Simulation summary

Formula & Space group & System & Method & Remark & Result \\
\hline
TaW2SnS8 & - & selenium on the sulfur site (next to 3 W) in a sheet, 1 in 32 & r2SCAN meta-GGA & - & density of states within about 0.4 eV of the Fermi level 0.273 states/eV per atom \\
covellite CuS & P63/mmc, hexagonal & - & r2SCAN meta-GGA & - & density of states within about 0.4 eV of the Fermi level 0.320 states/eV per atom \\
Sc2Nb2Fe2SiGe3 & Cm, monoclinic & - & r2SCAN meta-GGA & - & density of states within about 0.4 eV of the Fermi level 0.664 states/eV per atom; energy of mixing from ScNbFeSi2 and ScNbFeGe2 in the C2/m structure -30.41 meV/atom \\
HfMn4Al & F-43m, cubic & - & mBEEF & - & density of states within about 0.4 eV of the Fermi level 0.831 states/eV per atom; spin polarisation near the Fermi level 16.46 % \\
Y4Ag3Zn & P4/mmm & - & HSE12s & - & density of states within about 0.4 eV of the Fermi level 0.622 states/eV per atom \\
Ca2RhPd & Fm-3m, cubic & neutral calcium-on-palladium antisite, 32-atom cell & DFT (PBEsol) & - & density of states within about 0.4 eV of the Fermi level 0.405 states/eV per atom \\
Sr2NiCuAs2 & P-6m2, hexagonal & - & HSE06 hybrid DFT & doubtful & density of states within about 0.4 eV of the Fermi level 0.227 states/eV per atom \\
MoPt2 & Cmmm, orthorhombic & - & DFT (PBEsol) & - & density of states within about 0.4 eV of the Fermi level 0.816 states/eV per atom \\
AsP3 & R3m & Si substituting for As, 1 in 16 & HSE06+D3(BJ) & - & density of states within about 0.4 eV of the Fermi level 0.107 states/eV per atom \\
Hf2ZrC2 & R-3m, rhombohedral & - & r2SCAN-L & - & density of states within about 0.4 eV of the Fermi level 0.487 states/eV per atom \\
Ba2Ti2O5 & P4/mmm, tetragonal & neutral helium interstitial, 36-atom cell & r2SCAN+SOC & - & density of states within about 0.4 eV of the Fermi level 0.363 states/eV per atom \\
L12 Pt3In & - & molybdenum on the indium site, 1 in 8 & HSE06 hybrid DFT & - & density of states within about 0.4 eV of the Fermi level 0.460 states/eV per atom \\
YNi4Ga6 & P-6m2, hexagonal & neutral gallium vacancy (12-fold site), 33-atom cell & BEEF-vdW & - & density of states within about 0.4 eV of the Fermi level 0.449 states/eV per atom \\
TiAuZnAl & P2/m, monoclinic & - & r2SCAN meta-GGA & - & density of states within about 0.4 eV of the Fermi level 0.552 states/eV per atom; shear modulus (Hill average) 65.76 GPa; Young's modulus (Hill average) 169.6 GPa; Poisson's ratio (Hill average) 0.289; longitudinal speed of sound in a polycrystal 4.970 km/s; transverse speed of sound in a polycrystal 2.705 km/s \\
TaVMn2Ir2Al2 & P-4m2, tetragonal & neutral aluminum-on-manganese antisite, 32-atom cell & optB88-vdW & - & density of states within about 0.4 eV of the Fermi level 0.637 states/eV per atom \\
CoTeS2 & R-3m, rhombohedral & phosphorus on the sulfur site, 7.14% P & DFT-LDA & doubtful: the cells may differ in a second way, such as a distortion that only some of them made, so their differences needn't come from the stated change & density of states within about 0.4 eV of the Fermi level 0.478 states/eV per atom \\
LiIr2AgO6 & R3, rhombohedral & neutral lithium vacancy, 40-atom cell & r2SCAN-L & - & density of states within about 0.4 eV of the Fermi level 0.705 states/eV per atom \\
Sr2Pt4Si3 & C2, monoclinic & neutral platinum vacancy (4-fold site), 36-atom cell & DFT (PBEsol) & - & density of states within about 0.4 eV of the Fermi level 0.476 states/eV per atom \\
Co5Pd4Ni & P3m1, trigonal & - & PBEsol+SOC & - & density of states within about 0.4 eV of the Fermi level 1.111 states/eV per atom; largest spin moment on one atom 1.966 μB; largest orbital moment on one atom, in size 0.105 μB \\
SrAg5Se4 & Immm, orthorhombic & neutral selenium vacancy (4-fold site), 30-atom cell & r2SCAN meta-GGA & - & density of states within about 0.4 eV of the Fermi level 0.269 states/eV per atom \\
NbW3S3Se5 & P3m1, trigonal & phosphorus on the sulfur site (site 1 of 3), 1 in 9 & r2SCAN+D3(BJ) & - & density of states within about 0.4 eV of the Fermi level 0.320 states/eV per atom \\
WAl4 & Cm & Ta substituting for W (10-fold site), 1 in 6 & DFT-LDA & - & density of states within about 0.4 eV of the Fermi level 0.327 states/eV per atom \\
V9W & P21/m, monoclinic & - & r2SCAN+SOC & - & density of states within about 0.4 eV of the Fermi level 1.442 states/eV per atom \\
Sr3PtIn3Sn2 & P31m, trigonal & - & HSE06 hybrid DFT & - & density of states within about 0.4 eV of the Fermi level 0.341 states/eV per atom \\